DFT results

With r²SCAN+U+rVV10, we obtain for MnI2 (P-3m1) a largest sphere-integrated spin magnetic moment of 4.63 μ_B. In the lab, it shows an ordered moment of 4.6 μB (CdI2 type, for Mn, helimagnetic phase).
With r²SCAN+U shifted to the HSE06 gap, we obtain for Cr1 Fe4 Li3 O8 (C2/m) a calculated onset energy in excess of the band gap Eg of 0.22 eV, a direct absorption onset at α = 10 μm⁻¹ of 1.43 eV, an α_dir(589 nm) of 0.043 per μm and a theoretical maximum power conversion efficiency of a 0.5 μm thick solar cell from direct absorption of 18.2 %.
Calculations on Y4Mg5Sn6 (Cmc21) with r2SCAN yield a mean Bader charge on yttrium atoms of 1.61 e, a mean Bader charge on magnesium atoms of 1.49 e and a mean Bader charge on tin atoms of -2.31 e.
With r2SCAN, we obtain for Fe1 O8 Pt3 (P6_3mc) a mean Bader charge on iron atoms of 1.86 e, a mean Bader charge on platinum atoms of 1.68 e and a mean Bader charge on oxygen atoms of -0.86 e.
With r²SCAN+rVV10, we obtain for thallium triiodide (TlI3) (R-3m) a calculated energy band gap of 0.93 eV.
With r2SCAN, we obtain for Ag5 Al5 Ba1 La1 (Pmmm) an optical absorption per unit volume of a small spherical particle in water between 400 and 700 nm of 17 μm²/μm³ and an optical absorption per unit volume of a small spherical particle in water between 700 and 1350 nm of 6.0 μm²/μm³.
With r2SCAN, we obtain for Fe3 Ta2 V1 (R-3m) a density of states at the Fermi level with spin-orbit coupling of 0.78 per eV per atom and an atomization energy per atom with SOC of 5.71 eV per atom.
Calculations on MgZn2Br6·6H2O (Immm) with r²SCAN+rVV10 yield an absolute value of the nuclear quadrupole coupling constant of zinc of 7.36 MHz and a position of the highest-frequency peak in the zinc NQR spectrum of 2.18 MHz.